CoAl$_{2}$ in P4/mmm, neutral nitrogen interstitial ($\mathrm{N_{i}}$), 24-site supercell / r2SCAN+rVV10 / density of electronic states g(E) within roughly 0.4 eV on either side of the Fermi level: 0.328 states/eV per atom
beta1-Cu3Al, Bi substituting for Al, 25% Bi / hybrid DFT (HSE06) (remark: doubtful) / density of electronic states g(E) within roughly 0.4 eV on either side of the Fermi level: 0.259 states/eV per atom
ZrNiCuAl in F$\bar{4}$3m, iron-on-copper substitution (FeCu), substituted fraction x = 1/8 / hybrid DFT (HSE06) / density of electronic states g(E) within roughly 0.4 eV on either side of the Fermi level: 0.289 states/eV per atom / spin polarization P close to the Fermi level: -13.84 %
Ni5PdAgBi in Amm2 / hybrid DFT (HSE06) (remark: doubtful: the cell isn't fully relaxed) / density of electronic states g(E) within roughly 0.4 eV on either side of the Fermi level: 0.304 states/eV per atom / spin polarization P close to the Fermi level: -10.19 % / largest atomic spin magnetic moment: 1.004 μ_B / Pd$_{6}$AgBi–Ni$_{6}$AgBi mixing energy (P4/mmm endmembers as reference): -81.93 meV per atom
BaAu$_{3}$Ge in C2/m, silver-on-gold substitution (AgAu) (4-fold site), substituted fraction x = 1/18 / hybrid DFT (HSE06) / density of electronic states g(E) within roughly 0.4 eV on either side of the Fermi level: 0.337 states/eV per atom
Co$_{2}$AlGe in P4/mmm, indium-on-germanium substitution (InGe), substituted fraction x = 1/8 / hybrid DFT (HSE06) (remark: doubtful: the cells may be in different spin or electronic states, so their differences needn't come from the stated change) / density of electronic states g(E) within roughly 0.4 eV on either side of the Fermi level: 0.242 states/eV per atom
V$_{15}$Al in Pm$\bar{3}$m, neutral vacancy on the vanadium sublattice ($\mathrm{v_{V}}$) (site 1 of 4), 32-site supercell / hybrid DFT (HSE06) / density of electronic states g(E) within roughly 0.4 eV on either side of the Fermi level: 0.930 states/eV per atom
Ag4Sn2Se5 in R-3m / DFT-PBEsol / density of electronic states g(E) within roughly 0.4 eV on either side of the Fermi level: 0.438 states/eV per atom / G$_{VRH}$: 11.05 GPa / Young's modulus (Voigt–Reuss–Hill average): 31.21 GPa / single-crystal elastic constant C11: 72.56 GPa / single-crystal elastic constant C12: 51.30 GPa / single-crystal elastic constant C13: 49.95 GPa
SrAuP in Immm, antimony-on-phosphorus substitution (SbP), substituted fraction x = 1/8 / rev-vdW-DF2 (remark: doubtful) / density of electronic states g(E) within roughly 0.4 eV on either side of the Fermi level: 0.126 states/eV per atom
Sc$_{10}$In$_{3}$Sb$_{3}$ in P$\bar{6}$2m, neutral vacancy on the indium sublattice (VIn), 32-site supercell / DFT-PBEsol / density of electronic states g(E) within roughly 0.4 eV on either side of the Fermi level: 0.943 states/eV per atom
CaNb$_{2}$IrPt in Fmm2 / DFT (LDA) / density of electronic states g(E) within roughly 0.4 eV on either side of the Fermi level: 0.754 states/eV per atom
BaPd$_{2}$Cu$_{3}$ in P6/mmm / WC / density of electronic states g(E) within roughly 0.4 eV on either side of the Fermi level: 0.306 states/eV per atom
Fe$_{3}$Pt$_{2}$Pd$_{2}$Ni$_{3}$ in P4mm / DFT (LDA) / density of electronic states g(E) within roughly 0.4 eV on either side of the Fermi level: 1.175 states/eV per atom / spin polarization P close to the Fermi level: -37.83 % / largest atomic spin magnetic moment: 2.807 μ_B
Nb$_{6}$FeSn$_{2}$ in P31m, gallium-on-tin substitution (GaSn), substituted fraction x = 1/6 / r2SCAN+SOC / density of electronic states g(E) within roughly 0.4 eV on either side of the Fermi level: 0.693 states/eV per atom
Ca$_{6}$Mg$_{2}$O in Fm$\bar{3}$m / MS0 / density of electronic states g(E) within roughly 0.4 eV on either side of the Fermi level: 0.635 states/eV per atom
TiMo3Te8 in Pmm2 / hybrid DFT (HSE06) / density of electronic states g(E) within roughly 0.4 eV on either side of the Fermi level: 0.313 states/eV per atom